Computed values

initially bare InP(110), after adsorbing 6.1 HF per nm², reaction HF(g) → HF(surface, split or whole), 1.47 nm² cell
functional: r2SCAN+rVV10
remark: this method missed its lab check on metals
integral reaction energy at this coverage, averaged from zero coverage: -1.08 eV
average ΔE of reaction over the coverage range from 4.1 per nm² to the present coverage: -0.82 eV

wurtzite Al0.75Sc0.25N with La on 8.33% of the cation sites, (0001) film at -1% biaxial strain, one quasi-random Al32Sc12La4N48 cell, lowest unconstrained path found for polarization reversal in 48 formula units
functional: r2SCAN+rVV10
remark: not checked against measurements
ferroelectric switching barrier: 61.6 meV per formula unit

ruthenium incorporated substitutionally at one lattice site 3.4 Å into ferromagnetic nickel from its (100) surface
functional: r2SCAN+rVV10 on rescaled rev-vdW-DF2 geometries
remark: the same calculation in rev-vdW-DF2 missed its lab check on pure metals
substitution energy ΔE_sub (Ru source: solid Ru, Ni sink: bulk ferromagnetic Ni): 0.51 eV
impurity segregation energy, E(this site) − E(same site type 5.2 Å deep): 0.09 eV

H-covered Si(001)-2×1 with rebonded SB steps, reaction SiCl2(g) + H* → SiHCl2* (insertion in a surface bond) at a surface Si atom that is rebonded to a step, 4.73 nm² cell
functional: transition-state theory on r2SCAN+rVV10
remark: not checked against measurements
log10 of the reaction rate per free site in s⁻¹ from the gas at 1 Torr and 400 °C: 1.6
log10 of the reaction rate per free site in s⁻¹ from the gas at 1 Torr and 600 °C: 1.6
log10 of the reaction rate per free site in s⁻¹ from the gas at 1 Torr and 800 °C: 1.6
log10 of the reaction rate per free site in s⁻¹ from the gas at 1 Torr and 1000 °C: 1.7
log10(k/s⁻¹) from the adsorbed state at 400 °C: 7.6
log10(k/s⁻¹) from the adsorbed state at 600 °C: 8.6

amorphous TiO2, one H2O molecule
functional: PBE0-D3(BJ) on r2SCAN+rVV10 geometries
remark: not checked against measurements; a learned potential made the glass; for the intact gas, which may also react with the glass
median lowest-site insertion energy E_ins (5 cells, free-gas reference, negative = bound): -0.69 eV

W (Pm3̄n), Ru diffusing by the vacancy mechanism, on W's site, paired with a vacancy of W
functional: optB86b-vdW on r2SCAN geometries
remark: not checked against measurements
3D migration barrier: 2.96 eV
highest transition-state energy among the impurity hops, referenced to the ground-state impurity–vacancy complex: 2.94 eV
Eb(solute–vacancy), with Eb > 0 for attraction: 0.17 eV

monoclinic HfO2 (P21/c), In on Hf's site next to a vacancy of O, charge 0, spin 1/2, on the O site with 3 Hf at a mean 2.08 Å, about C1 symmetry, nucleus: O with 2 Hf at 1.99 to 2.03 Å and 1 In at 2.21 Å, 2.21 Å from the atom with the most spin
functional: r2SCAN on HSE06 geometries
remark: this charge is never the stable one
CQ(¹⁷O): -1.91 MHz
integrated spin magnetization in the atom's Voronoi volume: 0.083 electrons

In-Zn-O in the amorphous phase (In:Zn at. ratio 2:1), O atom (bonded to 3 In and 1 Zn; 3.24 Å from the defect) at interstitial H (charge -1; as a hydroxyl; nearest metals In at 2.6 Å, Zn at 2.7 Å, In at 2.7 Å, In at 2.7 Å and Zn at 2.8 Å)
functional: r2SCAN meta-GGA
remark: such values missed their lab check; a learned potential made the glass; it may ionize in a larger cell; metals trap two of the electrons, and in HSE06 such forms are almost never as stable as charge +1
¹⁷O quadrupole coupling C_Q (eQV_zz/h): -3.26 MHz
electric field gradient asymmetry parameter: 0.71